Computed values

* F/AlN(0001) at θ = 0.75 F per surface Al, C atom (in C2H5; bonded to 3 H and C, and to Al of the surface) of reacted ZnEt2 (split into C2H5Zn (on F) and C2H5 (on Al)), coverage = 1.00/nm2: PBEsol ΔSCF on r²SCAN+rVV10 geometries (remark: not checked against measurements; the slab has an unscreened polarization field; other products may be lower) C 1s core-level shift (CLS) relative to C bonded to 3 H and C in gas-phase ZnEt2 0.44 eV
* clean Pt(111) surface, C atom (in C2H6In; bonded to 3 H and In; one of 2 alike) of the adsorbed product of the step InMe3 → InMe2* + Me*, coverage = 0.94/nm2: r²SCAN ΔSCF on r²SCAN+rVV10 geometries (remark: not checked against measurements; the program warned about the relaxation's electronic state; the product may have lower forms) EB(C 1s) + Φ(adsorbate-free surface) − EB(C 1s, C bonded to 3 H and In in gas-phase InMe3) -1.09 eV, initial-state part of the C 1s shift (relative to C bonded to 3 H and In in gaseous InMe3, after adding the adsorbate-free surface's work function) 1.18 eV, final-state (screening) part of the C 1s shift (relative to C bonded to 3 H and In in gaseous InMe3, after adding the adsorbate-free surface's work function) -2.27 eV
* (101) face of alpha-cristobalite SiO2 carrying 4.9 hydroxyls per square nanometre as single silanols, C atom (in a molecule with no bond to the surface; bonded to 3 H and N; one of 4 alike) of intact adsorbed tetramethylethylenediamine, coverage = 0.61/nm2: HSE06 ΔSCF on r²SCAN+rVV10 geometries (remark: not checked against measurements) core-level C 1s binding-energy shift (relative to C bonded to 3 H and N in gaseous tmeda) 0.64 eV
* hydroxylated (111) surface of MgO with a bridging OH coverage of 13.1 nm⁻², C atom (bonded to 3 H and In; one of 3 alike) of intact adsorbed InMe3, coverage = 1.09/nm2: r²SCAN ΔSCF on r²SCAN+rVV10 geometries (remark: not checked against measurements) C 1s core-level shift relative to C bonded to 3 H and In in gas-phase InMe3 -2.45 eV, ΔBE_initial(C 1s) vs. C bonded to 3 H and In in gas-phase InMe3 -1.60 eV, ΔBE_FS(C 1s) vs. C bonded to 3 H and In in gas-phase In(CH3)3 -0.85 eV
* hydroxyl-covered monoclinic ZrO2(-111) with a bridging OH density of 4.5 × 10¹⁴ cm⁻², C atom (bonded to 2 O and C, and to O of the surface) of intact adsorbed CF3COOH, coverage = 0.75/nm2: HSE06 ΔSCF on r²SCAN+rVV10 geometries (remark: not checked against measurements; at best metastable, as a reacted form is lower; a bond of the surface opens) C 1s core-level shift (CLS) from the line of C with bonds to 2 O and to C in gas-phase CF3COOH -2.31 eV
* bare Co(0001), C atom (bonded to H and 2 C; one of 2 alike) of intact adsorbed CoCp2, coverage 1.19 per nm²: r²SCAN ΔSCF on r²SCAN+rVV10 geometries (remark: not checked against measurements; partly dissociated, with a bond stretched by over 18%; at best metastable, as a reacted form is lower) work-function-corrected C 1s binding energy shift vs. C with 4 bonded H neighbours in CH4 vapour (Φ of the adsorbate-free surface added) -1.71 eV, carbon 1s chemical shift (initial-state part, relative to carbon bonded to 4 H in CH4 vapour, after adding the work function of the surface without adsorbates) 2.33 eV, final-state (FS) term of the C 1s CLS (ref. C bound to 4 H in CH4 gas, adsorbate-free surface WF added) -4.04 eV
* bare CoSi2(111), ending in a Si-Co-Si trilayer, C atom (bonded to 3 H and N; C-N 1.45 Å; one of 2 alike) of intact adsorbed Ta(NMe2)5, coverage 0.91 per nm²: RPBE ΔSCF on r²SCAN+rVV10 geometries (remark: not checked against measurements; at best metastable, as a reacted form is lower; the hole is probably overscreened in this small cell; a charge-transfer final state, so the main line may lie higher) C 1s XPS chemical shift vs. C bonded to 3 H and N in gas-phase Ta[N(CH3)2]5 (adsorbate-free surface work function added) 1.18 eV
* 0.5 ML O(3-fold hollow)/Mo(110)-(2×1), C atom (bonded to H, 2 C and Ru; one of 4 alike) of intact adsorbed tricarbonyl(1,3-cyclohexadiene)ruthenium, coverage = 0.89/nm2: r²SCAN ΔSCF on r²SCAN+rVV10 geometries (remark: not checked against measurements; a bond of the surface opens) core-level C 1s binding-energy shift (relative to C bonded to H, 2 C and Ru in gaseous Ru(chd)(CO)3, a mean over 4 such atoms, after adding the adsorbate-free surface's work function) -1.37 eV, initial-state part of the C 1s shift (relative to C bonded to H, 2 C and Ru in gaseous Ru(chd)(CO)3, a mean over 4 such atoms, after adding the adsorbate-free surface's work function) 0.90 eV, final-state (screening) part of the C 1s shift (relative to C bonded to H, 2 C and Ru in gaseous Ru(chd)(CO)3, a mean over 4 such atoms, after adding the adsorbate-free surface's work function) -2.27 eV
* clean Ru(0001) surface, C atom (bonded to H, 2 C and Ru; one of 5 alike) of intact adsorbed (benzene)(1,3-cyclohexadiene)ruthenium, coverage = 0.99/nm2: PBEsol ΔSCF on r²SCAN+rVV10 geometries (remark: not checked against measurements; partly dissociated, with a bond stretched by over 18%) core-level C 1s binding-energy shift (relative to C bonded to H, 2 C and Ru in gaseous Ru(C6H6)(chd), a weighted mean over 10 such atoms, after adding the adsorbate-free surface's work function) -0.73 eV
* hydroxyl-covered monoclinic HfO2(001) with a bridging OH density of 7.6 × 10¹⁴ cm⁻², C atom (bonded to O and 2 C, and to O of the surface) of intact adsorbed hexafluoroacetylacetone (enol), coverage = 0.95/nm2: HSE06 ΔSCF on r²SCAN+rVV10 geometries (remark: not checked against measurements; at best metastable, as a reacted form is lower) C 1s core-level shift vs. gas-phase hexafluoroacetylacetone (reference C bonded to O and 2 C, 1.23, 1.43 and 1.54 Å from its non-H neighbours) -0.41 eV
* bare TiN(100), C atom (in CH3; bonded to 3 H, and to Ti of the surface; one of 2 alike) of the adsorbed product of the step AlMe2* → AlMe* + Me* (earlier: AlMe3 monomer dissociates at its bond to Me), coverage 0.86 per nm²: r²SCAN ΔSCF on r²SCAN+rVV10 geometries (remark: not checked against measurements; the program warned about the relaxation's electronic state; the product may have lower forms) C 1s CLS (reference: C bonded to 3 H and Al in TMAl gas, WF of the adsorbate-free surface added) -3.87 eV, initial-state part of the C 1s shift (relative to C bonded to 3 H and Al in gaseous AlMe3, after adding the adsorbate-free surface's work function) -1.30 eV, final-state (screening) part of the C 1s shift (relative to C bonded to 3 H and Al in gaseous AlMe3, after adding the adsorbate-free surface's work function) -2.57 eV
* bare cubic TaN(100), distorted, C atom (in C12H30N4W; bonded to 3 H and N; one of 4 alike) of reacted W(NtBu)2(NMe2)2 (split into C10H24N3W (on N and Ta) and C2H6N (on Ta)), coverage 0.65 per nm²: r²SCAN ΔSCF on r²SCAN+rVV10 geometries (remark: not checked against measurements; the thin slab distorts; the surface is metastable, as it has a lower form; the slab is probably too thin, so it may be 0.4 eV off; other products may be lower) core-level C 1s binding-energy shift (relative to C bonded to 3 H and N in gaseous W(NtBu)2(NMe2)2, after adding the adsorbate-free surface's work function) -1.69 eV, initial-state part of the C 1s shift (relative to C bonded to 3 H and N in gaseous W(NtBu)2(NMe2)2, after adding the adsorbate-free surface's work function) 0.41 eV, final-state (screening) part of the C 1s shift (relative to C bonded to 3 H and N in gaseous W(NtBu)2(NMe2)2, after adding the adsorbate-free surface's work function) -2.10 eV